Si substituting for Mo at the Σ5 (310)[001] symmetric tilt grain boundary in bcc Mo, coverage of 1 Si per 0.31 nm² of grain boundary, strained in tension perpendicular to the boundary at 0 K without Poisson contraction, 52-site bicrystal supercell with a smallest lateral dimension of 5.2 Å and boundaries separated by 13 Å
functional: r2SCAN
mean lateral stress (at the highest normal stress, tension positive): 16.5 GPa
shear stress on the boundary plane (at the highest normal stress): 0.0 GPa

AlN (wurtzite), Lu content 16.7% of cation sites, (0001) thin film, -3% epitaxial strain, one Al40Lu8N48 SQS supercell, lowest unconstrained path found for ferroelectric switching of 48 f.u.
functional: HSE06 on r2SCAN+rVV10 geometries
calculated band gap (at the transition state): 4.5 eV

gas-phase dissociative ionization e⁻ + SnH(OMe)3 → Sn(OMe)3 + H⁺ + 2 e⁻
functional: B2GP-PLYP-D3(BJ)//ωB97X-D3(BJ)
remark: not checked against measurements
thermochemical threshold energy at 0 K: 16.47 eV

monoclinic HfO2, N-N pair (N_{O}–N_{O}), charge +3, spin 1/2, on the O site with 3 Hf at a mean 2.08 Å and the O site with 3 Hf at a mean 2.08 Å, about C1 symmetry, nucleus: Hf with 5 O at 2.00 to 2.11 Å and 2 N at 2.28 to 2.33 Å, 2.28 Å from the atom with the most spin
functional: DD-PBE0 on HSE06 geometries
net spin on the atom (in its Voronoi cell): 0.066 electrons